{"compound": "rhombohedral CoTiF6", "space_group": "R-3, No. 148", "system": "600 K", "method": "r2SCAN+U", "lattice thermal conductivity [W/(m K)]": 2.3, "isotopically pure lattice thermal conductivity [W/(m K)]": 2.3, "lattice thermal conductivity in 100 nm grains [W/(m K)]": 2.1, "lattice thermal diffusivity [mm²/s]": 0.76, "isochoric heat capacity [MJ/(m³ K)]": 3.00, "heat capacity weighted anharmonic linewidth percent of frequency": 7.7}
{"compound": "Mg6CdZnO8", "space_group": "P4/mmm", "system": "at 300 K", "method": "r²SCAN", "lattice thermal conductivity (a) [W/(m K)]": 12, "lattice thermal conductivity (b) [W/(m K)]": 12, "lattice thermal conductivity (c) [W/(m K)]": 11}
{"compound": "monoclinic ordered ZnTe0.5S0.5", "space_group": "Cm, No. 8", "system": "300 K", "method": "r²SCAN", "lattice thermal conductivity [W/(m K)]": 11, "isotopically pure lattice thermal conductivity [W/(m K)]": 11, "lattice thermal conductivity in 100 nm grains [W/(m K)]": 4.6, "lattice thermal diffusivity [mm²/s]": 6.6, "isochoric heat capacity [MJ/(m³ K)]": 1.64, "heat capacity weighted anharmonic linewidth percent of frequency": 1.7}
{"compound": "tetragonal Na2Zn2O3", "space_group": "P43212, No. 96", "system": "300 K", "method": "r²SCAN", "lattice thermal conductivity [W/(m K)]": 3.7, "isotopically pure lattice thermal conductivity [W/(m K)]": 3.7, "lattice thermal conductivity in 100 nm grains [W/(m K)]": 2.7, "lattice thermal diffusivity [mm²/s]": 1.3, "isochoric heat capacity [MJ/(m³ K)]": 2.77, "heat capacity weighted anharmonic linewidth percent of frequency": 3.5}
{"compound": "Na2MnCr2Se6", "space_group": "C2/m", "system": "at 600 K", "method": "r²SCAN", "lattice thermal conductivity [W/(m K)]": 1.7, "isotopically pure lattice thermal conductivity [W/(m K)]": 1.7, "lattice thermal conductivity in 100 nm grains [W/(m K)]": 1.5, "lattice thermal diffusivity [mm²/s]": 0.90, "isochoric heat capacity [MJ/(m³ K)]": 1.84, "heat capacity weighted anharmonic linewidth percent of frequency": 4.4}
{"compound": "monoclinic ZnSiP", "space_group": "Cm, No. 8", "system": "600 K", "method": "r2SCAN+rVV10", "lattice thermal conductivity (a) [W/(m K)]": 6.0, "lattice thermal conductivity (b) [W/(m K)]": 7.8, "lattice thermal conductivity (c) [W/(m K)]": 1.4}
{"compound": "tetragonal BaHfN2", "space_group": "P4/nmm, No. 129", "system": "600 K", "method": "r²SCAN", "lattice thermal conductivity (a) [W/(m K)]": 3.7, "lattice thermal conductivity (b) [W/(m K)]": 3.7, "lattice thermal conductivity (c) [W/(m K)]": 2.2}
{"compound": "monoclinic Gd2ZnTiO6", "space_group": "P21/c, No. 14", "system": "600 K", "method": "r²SCAN", "lattice thermal conductivity [W/(m K)]": 2.1, "isotopically pure lattice thermal conductivity [W/(m K)]": 2.1, "lattice thermal conductivity in 100 nm grains [W/(m K)]": 1.8, "lattice thermal diffusivity [mm²/s]": 0.62, "isochoric heat capacity [MJ/(m³ K)]": 3.35, "heat capacity weighted anharmonic linewidth percent of frequency": 7.8}
{"compound": "monoclinic KNpN2", "space_group": "C2/m, No. 12", "system": "300 K", "method": "r²SCAN", "lattice thermal conductivity (a) [W/(m K)]": 14, "lattice thermal conductivity (b) [W/(m K)]": 9.2, "lattice thermal conductivity (c) [W/(m K)]": 4.4}
{"compound": "monoclinic Sr6Co5O15", "space_group": "C2, No. 5", "system": "600 K", "method": "r2SCAN+U", "lattice thermal conductivity (a) [W/(m K)]": 2.5, "lattice thermal conductivity (b) [W/(m K)]": 1.1, "lattice thermal conductivity (c) [W/(m K)]": 1.9}
{"compound": "MgHgSn2P4", "space_group": "I-4", "system": "at 600 K", "method": "r2SCAN+rVV10", "lattice thermal conductivity (a) [W/(m K)]": 1.9, "lattice thermal conductivity (b) [W/(m K)]": 1.9, "lattice thermal conductivity (c) [W/(m K)]": 1.5}
{"compound": "tetragonal Cu3MnSe4", "space_group": "I-42m, No. 121", "system": "300 K", "method": "r²SCAN", "remark": "metallic, and in good metals electrons carry most of the heat; the lattice part leaves out scattering by electrons, so may be too high", "lattice thermal conductivity [W/(m K)]": 3.9, "isotopically pure lattice thermal conductivity [W/(m K)]": 4.0, "lattice thermal conductivity in 100 nm grains [W/(m K)]": 2.3, "lattice thermal diffusivity [mm²/s]": 2.1, "isochoric heat capacity [MJ/(m³ K)]": 1.88, "heat capacity weighted anharmonic linewidth percent of frequency": 3.1}
{"compound": "Ba3AlP3", "space_group": "Cmce", "system": "at 600 K", "method": "r2SCAN+rVV10", "lattice thermal conductivity [W/(m K)]": 0.84, "isotopically pure lattice thermal conductivity [W/(m K)]": 0.84, "lattice thermal conductivity in 100 nm grains [W/(m K)]": 0.69, "lattice thermal diffusivity [mm²/s]": 0.63, "isochoric heat capacity [MJ/(m³ K)]": 1.34, "heat capacity weighted anharmonic linewidth percent of frequency": 5.7}
{"compound": "Ga2SnTe", "space_group": "I-42d", "system": "at 600 K", "method": "r2SCAN+rVV10", "lattice thermal conductivity [W/(m K)]": 4.2, "isotopically pure lattice thermal conductivity [W/(m K)]": 4.2, "lattice thermal conductivity in 100 nm grains [W/(m K)]": 2.3, "lattice thermal diffusivity [mm²/s]": 3.0, "isochoric heat capacity [MJ/(m³ K)]": 1.39, "heat capacity weighted anharmonic linewidth percent of frequency": 3.0}
{"compound": "monoclinic Y4N2Te2S", "space_group": "C2/m, No. 12", "system": "600 K", "method": "r²SCAN", "lattice thermal conductivity [W/(m K)]": 2.2, "isotopically pure lattice thermal conductivity [W/(m K)]": 2.2, "lattice thermal conductivity in 100 nm grains [W/(m K)]": 1.8, "lattice thermal diffusivity [mm²/s]": 1.3, "isochoric heat capacity [MJ/(m³ K)]": 1.65, "heat capacity weighted anharmonic linewidth percent of frequency": 3.0}
{"compound": "Ga2SeS2", "space_group": "Imm2", "system": "at 600 K", "method": "r²SCAN", "lattice thermal conductivity (a) [W/(m K)]": 7.4, "lattice thermal conductivity (b) [W/(m K)]": 3.7, "lattice thermal conductivity (c) [W/(m K)]": 2.9}